- pristine (100) surface of TiN, reaction CoCp2 → C10H9Co* + H* (by C-H scission, with the H going to the surface's N; CoCp2 = bis(cyclopentadienyl)cobalt), 1.16 nm² periodic slab, gas held at 10 Pa: transition-state theory on r2SCAN+rVV10 (remark: this method missed its lab check on sticking probabilities; with estimated vibrations) log10 of the prefactor of the reaction from the adsorbed state in s⁻¹ (250 °C) 12.7, log10 of the rate constant of the reaction from the adsorbed state in s⁻¹ (250 °C) 1.5
- clean Cu(111), reaction [C6H6N]* + Hf(OiPr)4 → OiPr* + [C6H6N]Hf(OiPr)3 (Hf(OiPr)4 = tetraisopropoxohafnium) at a full inhibitor layer of aniline (bound by aniline → C6H6N* + ½ H2; 5.4 per nm²), 1.48 nm² periodic slab, gas held at 10 Pa: transition-state theory on r2SCAN+rVV10 (remark: not checked against measurements; a surface atom is drawn up, over an unknown barrier; an inhibitor lifts off the surface, over an unknown barrier; an unconfirmed saddle; with estimated vibrations) log10 of the prefactor of the reaction from the adsorbed state in s⁻¹ (250 °C) 12.5, log10 of the rate constant of the reaction from the adsorbed state in s⁻¹ (250 °C) -7.9
- amorphous TiO2 with 4.1 OH per nm², reaction O-H* + Si(nPr)(OMe)3 → O-Si(nPr)(OMe)2* + MeOH (Si(nPr)(OMe)3 = trimethoxy(propyl)silane), 1.46 nm² cell, gas at 10 Pa: transition-state theory on r2SCAN+rVV10 (remark: this method missed its lab check on sticking probabilities; one patch of a glass that a learned potential made; the saddle covers only part of the step; the saddle may be that of another motion) log10 of the prefactor of the reaction from the adsorbed state in s⁻¹ (250 °C) 12.6, log10 of the rate constant of the reaction from the adsorbed state in s⁻¹ (250 °C) 6.2, log10 of the reaction probability per collision (250 °C) -1.8
- bare CoSi2(111), ending in a Si-Co-Si trilayer, reaction HfCl4 → HfCl3* + Cl* at a full inhibitor layer of butanethiol (bound by BuSH → C4H9S* + H*; 3.6 per nm²), 1.10 nm² cell, gas at 10 Pa: transition-state theory on r2SCAN+rVV10 (remark: not checked against measurements; an unconfirmed saddle; with estimated vibrations) log10 of the prefactor of the reaction from the adsorbed state in s⁻¹ (250 °C) 12.6, log10 of the rate constant of the reaction from the adsorbed state in s⁻¹ (250 °C) 6.2
- β-Si3N4(0001) with 6.0 OH and 6.0 NH per nm², carrying the product of O-H* + Ru(cymene)(chd) → O-Ru(cymene)(chd·H)*, reaction Ru(cymene)(chd·H)* + H2 → RuH(cymene)(chd·H)* + H* (with that H on an atom that held the fragment), 1.50 nm² periodic slab, gas held at 10 Pa: transition-state theory on r2SCAN+rVV10 (remark: not checked against measurements; a lower path may exist; the slab has a lower form; with estimated vibrations) log10 of the prefactor of the reaction from the adsorbed state in s⁻¹ (250 °C) 13.2, log10 of the rate constant of the reaction from the adsorbed state in s⁻¹ (250 °C) 2.1
- clean W(110), reaction Zr(NMe2)4 → C8H23N4Zr* + H* (by C-H scission; Zr(NMe2)4 = tetrakis(dimethylamido)zirconium) at a full inhibitor layer of aniline (bound by aniline → C6H6N* + ½ H2; 2.7 per nm²), 1.48 nm² periodic slab, gas held at 10 Pa: transition-state theory on r2SCAN+rVV10 (remark: not checked against measurements; an unconfirmed saddle; with estimated vibrations) log10 of the prefactor of the reaction from the adsorbed state in s⁻¹ (250 °C) 8.0, log10 of the rate constant of the reaction from the adsorbed state in s⁻¹ (250 °C) -0.9
- bare NiSi(010), in the setting Pnma, whose b is the shortest axis, reaction Hf(NMe2)4 → C8H23HfN4* + H* (by C-H scission; Hf(NMe2)4 = tetrakis(dimethylamido)hafnium) at a full inhibitor layer of aniline (bound by aniline → C6H6N* + H*; 2.7 per nm²), less one molecule per cell,, 1.13 nm² cell, gas at 10 Pa: transition-state theory on r2SCAN+rVV10 (remark: not checked against measurements; an unconfirmed saddle; the slab has a lower form; with estimated vibrations) log10 of the prefactor of the reaction from the adsorbed state in s⁻¹ (250 °C) 7.0, log10 of the rate constant of the reaction from the adsorbed state in s⁻¹ (250 °C) -3.1
- Ge(100)-(2×1):H with one H per dimer atom, reaction Ge-H* + MoO2Cl2 → Ge-(MoO2Cl2·H)*, 1.28 nm² periodic slab, gas held at 10 Pa: transition-state theory on r2SCAN+rVV10 (remark: this method missed its lab check on sticking probabilities; with estimated vibrations) log10 of the prefactor of the reaction from the adsorbed state in s⁻¹ (250 °C) 12.2, log10 of the rate constant of the reaction from the adsorbed state in s⁻¹ (250 °C) 4.6